Computed values

DFT (r2SCAN) predicts that Ga3PdSr in #107 has a color coordinate L* of 87, an a* of -1, a color parameter b* of 10 and a CIELAB chroma of 11.
DFT (r2SCAN) predicts that Mg7Ga in P-6m2 has a color coordinate L* of 95, an a* of 0.00, a color parameter b* of 0.00 and a CIELAB chroma of 0.00.
DFT (r2SCAN) gives In2Ni4Y2La in #12 a color coordinate L* of 78, an a* of 1, a color parameter b* of 3 and a CIELAB chroma of 3.
DFT (r2SCAN) predicts that In4ZnAu3Sr2 in #115 has a color coordinate L* of 87, an a* of -6, a color parameter b* of 15 and a CIELAB chroma of 16.
DFT (r2SCAN) predicts that ZrScY2O in #123 has a color coordinate L* of 75, an a* of 3, a color parameter b* of 3 and a CIELAB chroma of 4.
DFT (r2SCAN) gives Au4Ag4La3 in #71 a color coordinate L* of 79, an a* of 1, a color parameter b* of 11 and a CIELAB chroma of 11.
DFT (r2SCAN) gives Ti2Pt9Sn in P4/mmm a color coordinate L* of 83, an a* of -2, a color parameter b* of -2 and a CIELAB chroma of 2.
DFT (r2SCAN) predicts that Zn3Pt12Pd in #123 has a color coordinate L* of 87, an a* of 0.00, a color parameter b* of 7 and a CIELAB chroma of 7.
DFT (r2SCAN) gives AuCuMgLa in #216 a color coordinate L* of 80, an a* of 2, a color parameter b* of 11 and a CIELAB chroma of 11.
DFT (r2SCAN) gives Al3Ni2La5 in #63 a color coordinate L* of 81, an a* of -4, a color parameter b* of 3 and a CIELAB chroma of 5.
DFT (r2SCAN) gives IrRhZrSc in #216 a color coordinate L* of 70, an a* of 4, a color parameter b* of 8 and a CIELAB chroma of 9.
DFT (r2SCAN) gives SnPt2Ca8 in #12 a color coordinate L* of 77, an a* of -1, a color parameter b* of 9 and a CIELAB chroma of 9.